We ran DFT-HSE06 on a neutral H interstitial in Ir3PtAl4 (P4/mmm) (32-atom cell) and found that its N(E) within ~0.4 eV of E$_F$ is 0.135 states/eV per atom.
When tetragonal Ir$_2$TiZr$_5$ (P$\bar{4}$m2) is calculated with vdW-DF3-opt2 (remark: doubtful: it includes the strain energy of another functional's geometry), the ΔH$_f$ is -0.46 eV/atom.
We ran vdW-DF-C09 on orthorhombic IrO$_8$V$_2$W (Imm2) and found that its net magnetic moment μ is 0.17 Bohr magnetons per atom.
We ran DFT (LDA) on a (110)-oriented tetragonal Mn$_2$Ta$_3$W surface (P4/mmm) (8.7 Å slab) and found that its WF is 4.55 eV.
When In4Ga3Te6Se (P-1) is calculated with DFT (LDA), the N(E) within ~0.4 eV of E$_F$ is 0.449 states/eV per atom.
When a (11$\bar{2}$0)-oriented rhombohedral Al$_4$CuNi$_2$ surface (R3m) (5.5 Å slab) is calculated with DFT-PBEsol (remark: doubtful: the k-mesh, or the interpolation on it, may be too coarse), the N(E) within ~0.2 eV of E$_F$ is 0.611 states/eV per atom.
We ran DFT-HSE06 on a neutral copper-site vacancy (V$_\text{Cu}$) (12-fold site) in tetragonal AgCu$_5$P (P4/mmm) (28-atom supercell, referenced to the pure elements) (remark: doubtful: it includes the strain energy of another functional's geometry) and found that its E$_{form}$ is 1.03 eV.
We ran r2SCAN+SOC on a neutral palladium-site vacancy (V$_\text{Pd}$) (8-fold site) in rhombohedral In$_4$Pd$_3$Pt (R$\bar{3}$m) (32-atom supercell, referenced to the pure elements) (remark: doubtful: it includes the strain energy of another functional's geometry) and found that its E$_{form}$ is 1.04 eV.
When trigonal AsPdZr (P31m) is calculated with DFT-r2SCAN, the a-axis length is 6.727 Å and the c-axis length is 3.968 Å.
When a neutral In-on-Sc antisite in Sc3Ag3InSe8 (R-3m) (30-atom cell, from the pure elements) is calculated with DFT-HSE06 (remark: doubtful: it includes the strain energy of another functional's geometry), the E$_{form}$ is 3.36 eV.
We ran DFT-r2SCAN on a H_i[0] center in rhombohedral InAgPd2Sc4 (R-3m, no. 166) (32-site supercell) and found that its N(E) within ~0.4 eV of E$_F$ is 0.680 states/eV per atom.
We ran r2SCAN+rVV10 on Mn substituting for Zn (site 1 of 2) in Mg2CdZn2O5 (Imm2) (1 in 10) and found that its net magnetic moment of the simulation cell (spin only) is 5 Bohr magnetons and its maximum site-projected spin moment is 4.169 Bohr magnetons.
When a (110)-oriented tetragonal Al$_4$InY$_5$ surface (P4/mmm) (7.6 Å slab) is calculated with DFT (LDA), the calculated band gap is 0.00 eV.
We ran HSEsol on a silicon substitutional on nitrogen (Si$_\text{N}$) (next to 3 In and 3 Sc) in monoclinic InN$_2$Sc (C2/c) (1 of 16 replaced) and found that its calculated maximum bandgap in the neighbourhood of the Fermi energy is 0.408 eV and its calculated HOMO-LUMO gap is 0.000 eV.
When a (101)-oriented tetragonal In$_4$PdZn surface (P4/mmm) (14.8 Å slab) is calculated with DFT-HSE06 (remark: doubtful: it includes the strain energy of another functional's geometry), the surface formation energy is 0.68 J m-2.
When a neutral lanthanum-site vacancy (V$_\text{La}$) in orthorhombic AlLa$_2$Ni$_8$Rh (Cmmm) (36-atom supercell, referenced to the pure elements) is calculated with PET-OMat-S (machine-learned potential), the E$_{form}$ is 4.41 eV.